Pd3Ag in P6_3/mmc, #194, (0001) surface plane, 6.9 Å thick / DFT-PBEsol / γ_surf: 1.44 J m-2
Zr2Co3Al in P6_3/mmc, #194, (10-10) surface plane, 8.7 Å thick / DFT-PBEsol / γ_surf: 2.55 J m-2
CaCuBi in P6_3mc, #186, (10-10) surface plane, 15.9 Å thick / DFT-r2SCAN / γ_surf: 0.90 J m-2
SrRh2Sn2 in I4/mmm, #139, (100) surface plane, 6.6 Å thick / DFT-r2SCAN / γ_surf: 1.20 J m-2
MoRuAl4 in Cmmm, (100) surface, 4.5 Å film / DFT (LDA) (remark: doubtful: it includes the strain energy of another functional's geometry) / γ_surf: 1.89 J m-2
FePdAl2 in P4/mmm, #123, (110) surface plane, 6.2 Å thick / DFT-PBEsol / γ_surf: 2.10 J m-2
Ag3Cu in P-6m2, #187, (11-20) surface plane, 5.6 Å thick / DFT-PBEsol / γ_surf: 1.22 J m-2
Mg5Se4Te in I-4m2, #119, (100) surface plane, 8.6 Å thick / DFT-r2SCAN / γ_surf: 0.48 J m-2
Au4Al in Cmmm, #65, (010) surface plane, 4.9 Å thick / PET-OMAD-S (machine-learned potential) / γ_surf: 0.97 J m-2
MgY2S3 in I4/mmm, #139, (100) surface plane, 7.6 Å thick / r2SCAN+SOC (remark: doubtful: it includes the strain energy of another functional's geometry) / γ_surf: 1.10 J m-2
AuZn2Ga in P4/mmm, #123, (110) surface plane, 4.9 Å thick / r2SCAN+SOC / γ_surf: 0.50 J m-2
Pt4PdZn5 in P4/mmm, (110) surface, 6.0 Å film / DFT-PBEsol / γ_surf: 1.79 J m-2
RhCo2Ni2Al5 in P4/mmm, #123, (110) surface plane, 6.1 Å thick / MACE-MPA-0 (machine-learned potential) / γ_surf: 1.80 J m-2
MgSc2SnO6 in P-3m1, #164, (10-10) surface plane, 11.6 Å thick / DFT-r2SCAN / γ_surf: 0.80 J m-2
SrAu6Ge in R-3m, #166, (11-20) surface plane, 13.7 Å thick / DFT-HSE06 (remark: doubtful: it includes the strain energy of another functional's geometry) / γ_surf: 0.72 J m-2
Nb8W in I4/mmm, #139, (110) surface plane, 6.9 Å thick / DFT-PBEsol / γ_surf: 2.37 J m-2
Ag3SeF2 in Immm, #71, (010) surface plane, 7.7 Å thick / DFT (LDA) / γ_surf: 0.50 J m-2
Zr2C in R-3m, (11-20) surface, 6.6 Å film / DFT-HSE06 (remark: doubtful: it includes the strain energy of another functional's geometry) / γ_surf: 2.64 J m-2
K2LiInAs2 in Cmce, #64, (110) surface plane, 9.9 Å thick / DFT-r2SCAN / γ_surf: 0.50 J m-2
BSi2As in I-42d, (110) surface, 9.0 Å film / PET-MAD-S 1.6 (machine-learned potential) / γ_surf: 1.57 J m-2
Sc4ZrAg5 in P4/mmm, #123, (101) surface plane, 9.9 Å thick / DFT-r2SCAN / γ_surf: 1.49 J m-2
In4GaAsSb4 in Imm2, (010) surface, 9.0 Å film / BEEF-vdW (remark: doubtful: it includes the strain energy of another functional's geometry) / γ_surf: 0.40 J m-2
CaZn3Ge2 in C2/m, #12, (110) surface plane, 7.8 Å thick / DFT (LDA) (remark: doubtful: it includes the strain energy of another functional's geometry) / γ_surf: 0.86 J m-2
CoAsO4 in Imma, (110) surface, 8.0 Å film / DFT-PBEsol / γ_surf: 1.02 J m-2
La6RuSn2 in P-62m, #189, (10-10) surface plane, 21.8 Å thick / optB88-vdW (remark: doubtful: it includes the strain energy of another functional's geometry) / γ_surf: 0.91 J m-2
InGa4P5 in I-4m2, #119, (100) surface plane, 7.8 Å thick / DFT-PBEsol / γ_surf: 0.82 J m-2
Ca2ZnO3 in Cmc2_1, #36, (110) surface plane, 11.2 Å thick / DFT-PBEsol (remark: doubtful: the cells may differ in a second way, such as a distortion that only some of them made, so their differences needn't come from the stated change) / γ_surf: 1.29 J m-2
In3Ga2Te3Se2 in I4/mmm, #139, (100) surface plane, 8.3 Å thick / DFT (LDA) (remark: doubtful: it includes the strain energy of another functional's geometry) / γ_surf: 0.41 J m-2
Rh3Sn4 in C2/m, #12, (100) surface plane, 6.3 Å thick / SCAN+rVV10 (remark: doubtful: it includes the strain energy of another functional's geometry) / γ_surf: 1.73 J m-2
CuP2 in P2_1/c, #14, (001) surface plane, 6.9 Å thick / PBEsol+D3(BJ) (remark: doubtful: it includes the strain energy of another functional's geometry) / γ_surf: 1.81 J m-2
RhPdZnAl in P4mm, #99, (110) surface plane, 10.7 Å thick / BLYP (remark: doubtful: it includes the strain energy of another functional's geometry) / γ_surf: 1.02 J m-2
Y2HfO5 in Cmcm, #63, (001) surface plane, 10.8 Å thick / DFT-PBEsol / γ_surf: 1.38 J m-2